Simulation summary

According to r²SCAN, Y3CoGa3Ge2 (P-62m) has a net spin moment of 0.00 Bohr magnetons per atom. According to r²SCAN, Fe2Rh6Pd (C2/m) has a net spin moment of 0.00 Bohr magnetons per atom. At the r²SCAN+rVV10 level, Cr4VTe8 (P-3m1) shows a net spin moment of 1.04 Bohr magnetons per atom. At the r²SCAN level, Sc6Au2CO (Fm-3m) shows a net spin moment of 0.17 Bohr magnetons per atom. According to r²SCAN+U, Pb2MgPuO6 (P21/c) has a net spin moment of 0.20 Bohr magnetons per atom. According to r²SCAN, Sr4InGa2 (R-3m) has a net spin moment of 0.13 Bohr magnetons per atom. According to r²SCAN, V5Ru6Pt (Immm) has a net spin moment of 0.00 Bohr magnetons per atom. At the r²SCAN level, Ra2AmB6O12 (R-3) shows a net spin moment of 0.33 Bohr magnetons per atom.